First-principles data

formula	method	nearest-neighbour distance from adsorbate Ir to surface Ir [angstrom]	minimum adsorbate–surface C–Ir distance [angstrom]	minimum adsorbate–surface O–Ir distance [angstrom]	r_max(C–C), adsorbate-internal bonds [angstrom]	longest carbon-oxygen bond length in the adsorbate [angstrom]	internal Ir-O bond length of the adsorbate [angstrom]
Ir(CH3C(O)CHC(CH2)O) fragment adsorbed on the (100) surface of iridium	rev-vdW-DF2	2.54	2.14	2.16	1.50	1.34	2.06